PET-OMAD-S (machine-learned potential) gives Ti2V3C4 in C2/m, #12 a lowest q = 0 optical phonon frequency ν_opt (minus sign if imaginary) of 201.6 cm^-1.
MACE-MPA-0 (machine-learned potential) gives TiMo6 in Fmmm, #69 a lowest q = 0 optical phonon frequency ν_opt (minus sign if imaginary) of 59.56 cm^-1.
PBEsol predicts that CoCu2Al8 in C2/m, #12 has a lowest q = 0 optical phonon frequency ν_opt (minus sign if imaginary) of 95.33 cm^-1.
LDA predicts that Ca4Zn2Al in R-3m, #166 has a lowest q = 0 optical phonon frequency ν_opt (minus sign if imaginary) of 85.89 cm^-1.
PET-OMat-S+D3(BJ) (machine-learned potential) predicts that BeHgZnTe3 in Imm2, #44 has a lowest q = 0 optical phonon frequency ν_opt (minus sign if imaginary) of 26.82 cm^-1.
PBEsol predicts that SrGaAlS4 in P4/nbm, #125 has a lowest q = 0 optical phonon frequency ν_opt (minus sign if imaginary) of 58.11 cm^-1.
PBEsol predicts that sodium tetrathiotantalate in I-42m, #121 has a lowest q = 0 optical phonon frequency ν_opt (minus sign if imaginary) of 52.72 cm^-1.
PET-MAD-S 1.6 (machine-learned potential) gives Cs2BiF6 in P-3m1, #164 a lowest q = 0 optical phonon frequency ν_opt (minus sign if imaginary) of 60.40 cm^-1.
PBEsol predicts that Pb2CdSe3 in P-3m1, #164 has a lowest q = 0 optical phonon frequency ν_opt (minus sign if imaginary) of 50.37 cm^-1.
PET-OMAD-S (machine-learned potential) predicts that AuAsTe in C2/m, #12 has a lowest q = 0 optical phonon frequency ν_opt (minus sign if imaginary) of 41.66 cm^-1.
PBEsol gives Hf2N2Se in Immm, #71 a lowest q = 0 optical phonon frequency ν_opt (minus sign if imaginary) of 47.17 cm^-1.
r2SCAN gives BaTeSe2 in C2/c a lowest q = 0 optical phonon frequency ν_opt (minus sign if imaginary) of 45.84 cm^-1.